| crystal | symmetry | system | method | remark | ⁹¹Zr anisotropic hyperfine coupling constant b (A∥ = a + 2b) [MHz] |
|---|---|---|---|---|---|
| monoclinic zirconium dioxide | P2_1/c | Ge dopant on a Zr site neighboring a Sr dopant on a Zr site, charge -1, spin 1/2, about C1 symmetry, nucleus: Zr with 7 O at 2.00 to 2.36 Å, 2.15 Å from the atom with the most spin | PBEsol on HSE06 geometries | this charge is never the stable one; the isotropic part lacks core polarization | -0.56 |
| ordered Hf0.5Zr0.5O2 | Pc | W dopant on a Hf site neighboring an Y dopant on a Hf site, polar orthorhombic phase, Hf and Zr in alternate (001) planes, charge 0, spin 1/2, about C1 symmetry, nucleus: Zr with 7 O at 2.03 to 2.27 Å, 3.49 Å from the atom with the most spin | DD-PBE0 on HSE06 geometries | hardly checked against measurements for such a metal; the isotropic part lacks core polarization | 0.34 |